Computed values

Q: What does PBE give for an isolated sheet of Bi2Te3 (bismuth telluride) (+2.25% in-plane biaxial strain)?
A: The wavenumber of the lowest-lying optical phonon at the Brillouin zone centre (negative if imaginary) is 34.80 cm-1.

Task: estimate the PBEsol+D3(BJ) result for ordered AlAs0.5Sb0.5 (#160).
Answer: wavenumber of the lowest-lying optical phonon at the Brillouin zone centre (negative if imaginary) 53.10 cm-1

Q: What does SevenNet-l3i5+D3(BJ) (machine-learned potential) give for CuAu-ordered In0.5Ga0.5Sb?
A: The wavenumber of the lowest-lying optical phonon at the Brillouin zone centre (negative if imaginary) is 40.01 cm-1.

Q: What does r2SCAN+rVV10 give for Au4NBr (#215)?
A: The wavenumber of the lowest-lying optical phonon at the Brillouin zone centre (negative if imaginary) is 29.25 cm-1.

Task: estimate the PBEsol result for FeTeSe (#31) (ε_[010] = +1.5%, uniaxial).
Answer: wavenumber of the lowest-lying optical phonon at the Brillouin zone centre (negative if imaginary) 121.5 cm-1

Task: estimate the PET-OMat-S (machine-learned potential) result for Li8NbO6 (#148).
Answer: wavenumber of the lowest-lying optical phonon at the Brillouin zone centre (negative if imaginary) 162.8 cm-1

Q: What does PBEsol give for K2CrO4 (Cmcm) (on the lattice of Ag2CrO4)?
A: The wavenumber of the lowest-lying optical phonon at the Brillouin zone centre (negative if imaginary) is -176.4 cm-1.

Task: estimate the PET-MAD-S 1.6 (machine-learned potential) result for HfMoO5 (#5).
Answer: wavenumber of the lowest-lying optical phonon at the Brillouin zone centre (negative if imaginary) -82.58 cm-1

Task: estimate the PBE result for ordered Sc0.5Ga0.5N (#160).
Answer: wavenumber of the lowest-lying optical phonon at the Brillouin zone centre (negative if imaginary) 125.5 cm-1

Q: What does Tersoff (force field) give for SiGe (P3m1)?
A: The wavenumber of the lowest-lying optical phonon at the Brillouin zone centre (negative if imaginary) is 100.5 cm-1.

Task: estimate the rVV10 result for InGaS2 (P63mc).
Answer: wavenumber of the lowest-lying optical phonon at the Brillouin zone centre (negative if imaginary) 20.70 cm-1

Task: estimate the optB88-vdW result for marcasite-type osmium diantimonide (ε_[100] = +2%, uniaxial).
Answer: wavenumber of the lowest-lying optical phonon at the Brillouin zone centre (negative if imaginary) 89.06 cm-1

Task: estimate the PBEsol result for chalcopyrite zinc silicon arsenide.
Answer: wavenumber of the lowest-lying optical phonon at the Brillouin zone centre (negative if imaginary) 70.89 cm-1

Task: estimate the GFN1-xTB (tight binding) result for wurtzite indium phosphide (#186) (+4.5% [11-20]/[1-100] shear strain).
Answer: wavenumber of the lowest-lying optical phonon at the Brillouin zone centre (negative if imaginary) 45.41 cm-1

Task: estimate the PBE result for B2 CoGa (#221) (ε_[111] = +1.6%, uniaxial).
Answer: wavenumber of the lowest-lying optical phonon at the Brillouin zone centre (negative if imaginary) 209.7 cm-1

Task: estimate the PBE result for ordered MgS0.5Se0.25Te0.25 (#156) (-4.5% equibiaxial strain in (0001), other strain components zero).
Answer: wavenumber of the lowest-lying optical phonon at the Brillouin zone centre (negative if imaginary) 26.25 cm-1